First-principles data

Within LDA, an ordered CoGa₀.₅Al₀.₅(110) slab in P4/mmm, No. 123 (thickness t = 4.0 Å) (remark: doubtful: it includes the strain energy of another functional's geometry) is found to have a specific surface energy of 2.51 J/m2. a Mg₅CdO₆(100) slab in C2/m, No. 12 (thickness t = 4.6 Å) was studied in PBE+D3 (remark: doubtful: it includes the strain energy of another functional's geometry), where its specific surface energy equals 2.86 J/m2. Within PBE, the (10-10) surface of wurtzite MgO in P63mc (8.6 Å film) (remark: doubtful: it includes the strain energy of another functional's geometry) is found to have a specific surface energy of 1.43 J/m2. In the lab, MgO (phase not stated) shows a surface energy of 1.2 J/m² (single crystal, 77 K, approximate mean effective surface energy to initiate cleavage, pre-cracked and tested at -196 C, double-cantilever beam cleavage). a tetragonal InTe(101) slab in I4/mcm, No. 140 (thickness t = 8.3 Å) was studied in PET-OMat-S (machine-learned potential), where its specific surface energy equals 0.29 J/m2. a delafossite CuYO₂(112̄0) slab in R3̄m, No. 166 (thickness t = 3.5 Å) was studied in r2SCAN+rVV10 (remark: doubtful: it includes the strain energy of another functional's geometry), where its specific surface energy equals 1.09 J/m2. Within PET-MAD-S 1.6 (machine-learned potential), a half-Heusler HfPtGe(110) slab (thickness t = 4.3 Å) is found to have a specific surface energy of 1.98 J/m2. an ordered Hf₀.₅Ti₀.₅Ge(010) slab in Amm2, No. 38 (thickness t = 5.7 Å) was studied in PET-MAD-S 1.6 (machine-learned potential), where its specific surface energy equals 1.60 J/m2. Within r2SCAN, a MnP-type RuAs(001) slab (thickness t = 9.5 Å) is found to have a specific surface energy of 1.53 J/m2.